DFT-PBE gives SnSi3C2Ge2 [P3m1] a density of states within about 0.4 eV of the Fermi level of 0.250 states/eV per atom.
DFT (LDA) predicts that TiV2TaO8 [Pm] has a density of states within about 0.4 eV of the Fermi level of 0.373 states/eV per atom, a spin polarisation near the Fermi level of 86.19 % and a largest spin moment on one atom of 1.111 μB.
revTPSS gives LiCo6P4 [P-6m2] ((10-10) biaxial strain, ε = +4.5%) a density of states within about 0.4 eV of the Fermi level of 0.611 states/eV per atom, an energy relative to the unstrained cell of 51.25 meV/atom and a mean in-plane stress, positive in tension of 15.80 GPa.
DFT (LDA) gives NbW3Se8 [Imm2] (-2% biaxial strain in the (010) plane) (remark: doubtful) a density of states within about 0.4 eV of the Fermi level of 0.284 states/eV per atom.
DFT-PBE gives Nb8Ni2SiSb [P422] a density of states within about 0.4 eV of the Fermi level of 0.877 states/eV per atom.
optB88-vdW predicts that Pd3As2Se2 [C2/m] has a density of states within about 0.4 eV of the Fermi level of 0.380 states/eV per atom.
GFN1-xTB (tight binding) gives WTi2SnS8 [C2/m] (+1% uniaxial strain along [001]) a density of states within about 0.4 eV of the Fermi level of 0.585 states/eV per atom, an energy relative to the unstrained cell of 0.296 meV/atom and a uniaxial stress, positive in tension of 0.718 GPa.
PBE+D3(BJ) gives VSn4S9Se [P3m1] ((0001) biaxial strain, ε = -1.2%) a density of states within about 0.4 eV of the Fermi level of 0.172 states/eV per atom, a spin polarisation near the Fermi level of 76.85 %, a largest spin moment on one atom of 1.189 μB, an energy relative to the unstrained cell of 2.879 meV/atom and a mean in-plane stress, positive in tension of -1.831 GPa.
DFT-PBEsol predicts that VAsBr [Cmmm] (under an applied pressure of 4 GPa) has a density of states within about 0.4 eV of the Fermi level of 0.597 states/eV per atom and a largest spin moment on one atom of 1.387 μB.
WC predicts that Sc2PtCdZn2 [Amm2] has a density of states within about 0.4 eV of the Fermi level of 0.739 states/eV per atom.
DFT-PBEsol gives WSnC2 [P3m1] a density of states within about 0.4 eV of the Fermi level of 0.422 states/eV per atom.
DFT-PBEsol predicts that Ga3Al3N4As2 [Pmm2] (+1% uniaxial strain along [010]) has a density of states within about 0.4 eV of the Fermi level of 0.143 states/eV per atom, an energy relative to the unstrained cell of 0.400 meV/atom and a uniaxial stress, positive in tension of 0.859 GPa.
DFT-PBE predicts that WVS4 [P-3m1] has a density of states within about 0.4 eV of the Fermi level of 0.247 states/eV per atom, a spin polarisation near the Fermi level of -20.80 % and a largest spin moment on one atom of 0.793 μB.
Experiment gives ZrN (Fm-3m) a shear modulus of 157 GPa (cubic rocksalt), a Young's modulus of 510 GPa (fcc), a C11 of 471 GPa (rock salt) and a C12 of 88 GPa (rock salt). DFT-r2SCAN predicts that rock-salt ZrN has a density of states within about 0.4 eV of the Fermi level of 0.313 states/eV per atom, a shear modulus (Hill average) of 158.6 GPa, a Young's modulus (Hill average) of 396.1 GPa, an elastic constant C11 of 472.4 GPa, an elastic constant C12 of 204.5 GPa and an elastic constant C13 of 114.9 GPa.
PW91 predicts that hessite (Ag2Te) (remark: doubtful) has a density of states within about 0.4 eV of the Fermi level of 0.082 states/eV per atom.
PBE+D3(BJ) gives SbB2As3 [P-6m2] ((0001) biaxial strain, ε = +1%) a density of states within about 0.4 eV of the Fermi level of 0.162 states/eV per atom, an energy relative to the unstrained cell of 3.490 meV/atom and a mean in-plane stress, positive in tension of 2.791 GPa.
DFT-r2SCAN predicts that LaRu4P12 [Im-3] (-2.4% biaxial strain in the (111) plane, other dimensions held) has a density of states within about 0.4 eV of the Fermi level of 0.174 states/eV per atom, an energy relative to the unstrained cell of 25.29 meV/atom and a mean in-plane stress, positive in tension of -11.39 GPa.
optB88-vdW predicts that TaW2ReSe8 [Pmm2] has a density of states within about 0.4 eV of the Fermi level of 0.382 states/eV per atom.
DFT-PBEsol predicts that Ru3AuAlB7 [Pm] ((001) biaxial strain, ε = -2%) has a density of states within about 0.4 eV of the Fermi level of 0.249 states/eV per atom and a mean in-plane stress, positive in tension of -6.510 GPa.
DFT (LDA) predicts that ScAl6C2Te2 [Pm] has a density of states within about 0.4 eV of the Fermi level of 0.306 states/eV per atom.
DFT-PBEsol predicts that Ga-I has a density of states within about 0.4 eV of the Fermi level of 0.219 states/eV per atom.
DFT-r2SCAN predicts that pyrite-type PdAs2 has a density of states within about 0.4 eV of the Fermi level of 0.203 states/eV per atom.
PBE+D3(BJ) gives Nb2Mo2SSe7 [P3m1] (-1.6% [1-100] uniaxial strain) (remark: doubtful) a density of states within about 0.4 eV of the Fermi level of 0.390 states/eV per atom.
DFT-PBEsol gives Li18Ga5Si3 [P3m1] a density of states within about 0.4 eV of the Fermi level of 0.298 states/eV per atom.
DFT-PBE gives Sr4PdPb [Pmn21] a density of states within about 0.4 eV of the Fermi level of 0.597 states/eV per atom.
DFT (LDA) predicts that Nb3AsP2 [Cm] (ordered, space group Cm, 42% unlike pairs) has a density of states within about 0.4 eV of the Fermi level of 0.294 states/eV per atom.
DFT-PBE predicts that Ba3Mo2O7 [I4/mmm] ((110) biaxial strain, ε = -2%) has a density of states within about 0.4 eV of the Fermi level of 0.356 states/eV per atom.
DFT-PBEsol predicts that PdSe2 [Pa-3] has a density of states within about 0.4 eV of the Fermi level of 0.567 states/eV per atom.
DFT-PBEsol predicts that HfZr3Se8 [Cmmm] has a density of states within about 0.4 eV of the Fermi level of 0.445 states/eV per atom.
DFT-PBEsol predicts that Mn2FePd9 [P4/mmm] (remark: doubtful) has a density of states within about 0.4 eV of the Fermi level of 0.851 states/eV per atom and a spin polarisation near the Fermi level of -11.69 %.
LDA (VWN) predicts that Ag2CuSn [P3m1] (under an applied pressure of 8 GPa) has a density of states within about 0.4 eV of the Fermi level of 0.334 states/eV per atom.
rSCAN predicts that WMoN2 [P3m1] ((0001) biaxial strain, ε = +1%) has a density of states within about 0.4 eV of the Fermi level of 0.374 states/eV per atom.